First-principles data

1. Zn3BiClI2 (Pm): r2SCAN meta-GGA theoretical density 4.996 g/cc, average nearest-neighbor distance 2.577 Å, cell parameter a 7.082 Å, unit-cell parameter b 4.447 Å, c-axis length 7.332 Å, conventional-cell β 91.88 degrees
2. SrPtSb (P63/mmc): r2SCAN meta-GGA theoretical density 8.221 g/cc, average nearest-neighbor distance 2.898 Å, cell parameter a 4.509 Å, c-axis length 9.279 Å, average distance from the Pt site to its 3 nearest neighbors 2.603 Å
3. Zr3IrRhNiAl3 (P-6): r2SCAN meta-GGA theoretical density 7.800 g/cc, average nearest-neighbor distance 2.619 Å, cell parameter a 7.100 Å, c-axis length 3.455 Å, average distance from the Rh site to its 9 nearest neighbors 2.755 Å
4. RbMgAsBr3Cl3 (P1): HSE06 hybrid DFT theoretical density 2.986 g/cc, average nearest-neighbor distance 2.620 Å, cell parameter a 6.698 Å, unit-cell parameter b 6.713 Å, c-axis length 7.565 Å, average bond length from Cl to its 2 closest atoms 2.513 Å
5. Ta4AlW5 (P4/mmm): r2SCAN meta-GGA theoretical density 16.78 g/cc, average nearest-neighbor distance 2.768 Å, cell parameter a 3.277 Å, c-axis length 15.39 Å, average distance from the Al site to its 8 nearest neighbors 2.686 Å
6. In5Al (C2/m): DFT (PBEsol) theoretical density 6.886 g/cc, average nearest-neighbor distance 3.193 Å, cell parameter a 5.530 Å, unit-cell parameter b 9.757 Å, c-axis length 5.648 Å, conventional-cell β 108.0 degrees
7. Ta2Ru3 (I4/mmm): r2SCAN meta-GGA theoretical density 14.15 g/cc, average nearest-neighbor distance 2.624 Å, cell parameter a 3.163 Å, c-axis length 15.60 Å, average distance from the Ta site to its 8 nearest neighbors 2.682 Å
8. K2SeSO8 (P1): r2SCAN meta-GGA theoretical density 2.717 g/cc, average nearest-neighbor distance 1.713 Å, cell parameter a 5.177 Å, c-axis length 7.068 Å, average bond length from S to its 3 closest atoms 1.447 Å, average bond length from Se to its 3 closest atoms 1.615 Å
9. LaCu3Al2 (P6/mmm): r2SCAN meta-GGA theoretical density 6.313 g/cc, average nearest-neighbor distance 2.628 Å, cell parameter a 5.412 Å, c-axis length 3.977 Å, average distance from the Cu site to its 8 nearest neighbors 2.617 Å
10. Sc2ZrGaC (P4/mmm): r2SCAN meta-GGA theoretical density 4.891 g/cc, average nearest-neighbor distance 2.413 Å, cell parameter a 4.442 Å, c-axis length 4.523 Å, average distance from the C site to its 6 nearest neighbors 2.234 Å
11. Ba2GeS4 (P21/m): HSE06 hybrid DFT theoretical density 4.001 g/cc, average nearest-neighbor distance 2.478 Å, cell parameter a 6.844 Å, unit-cell parameter b 6.839 Å, c-axis length 8.893 Å, conventional-cell β 108.5 degrees; vs expt.: Ba2GeS4 (orthorhombic, Pnma): density 4.185 g/cm³ (calculated from X-ray cell)
12. Nb4MoSi (Cmmm): r2SCAN meta-GGA theoretical density 8.187 g/cc, average nearest-neighbor distance 2.713 Å, cell parameter a 4.423 Å, unit-cell parameter b 13.16 Å, c-axis length 3.453 Å, average bond length from Nb to its 14 closest atoms 3.005 Å